Y6Zn5Al [Cmmm], (010) surface, 15.0 Å film by DFT (r2SCAN) → surface energy σ 1.1 J/m²
Al6 Ni1 [R-3, no. 148], (11-20) surface, 11.0 Å thick film by DFT (PBEsol) → surface energy σ 1.1 J/m²
dinickel silicide [Fm-3m, no. 225], (111) surface, 9.1 Å thick film by vdW-DF3-opt1 (remark: doubtful: it includes the strain energy of another functional's geometry) → surface energy σ 1.7 J/m²
Ge1 Sc1 Zr1 [P4/nmm, no. 129], (001) surface, 7.5 Å thick film by r²SCAN+rVV10 (remark: doubtful: it includes the strain energy of another functional's geometry) → surface energy σ 1.2 J/m²
Ag1 Ca2 N1 [Cmcm, no. 63], (110) surface, 10.4 Å thick film by optB88-vdW (remark: doubtful: it includes the strain energy of another functional's geometry) → surface energy σ 1.2 J/m²
Cu2 Dy1 Si2 [I4/mmm, no. 139], (100) surface, 5.9 Å thick film by DFT (r2SCAN) (remark: doubtful: the cell isn't fully relaxed) → surface energy σ 1.6 J/m²
Au3 Ge1 Sb1 [P-1, no. 2], (010) surface, 12.4 Å thick film by MACE-MPA-0 (machine-learned potential) (remark: doubtful) → surface energy σ 0.3 J/m²
Ti5CN4 [I4/mmm], (110) surface, 8.4 Å film by DFT (PBEsol) → surface energy σ 1.6 J/m²